DFT results

Calculations on substitutional Ag on the Mo site at the 1/2⟨111⟩ 71° mixed dislocation in Mo (space group Im-3m, no. 229) (b = 1/2⟨111⟩, line direction ⟨111⟩, slip plane (110), defect spacing of 8.1 Å along the line) with DFT (PBEsol) yield a distance from Ag to its nearest atom (in the bulk) of 2.76 Å and a Löwdin charge of Ag (in the bulk) of 0.55 e. With DFT (PBEsol), we obtain for Ir-site Ag impurity at the 60° dislocation (b = 1/2⟨110⟩) in Ir (space group Fm-3m, no. 225) (b = 1/2⟨110⟩, line direction ⟨110⟩, slip plane (111), defect spacing of 8.1 Å along the line) a distance from Ag to its nearest atom (in the bulk) of 2.74 Å and a Löwdin charge of Ag (in the bulk) of 0.51 e.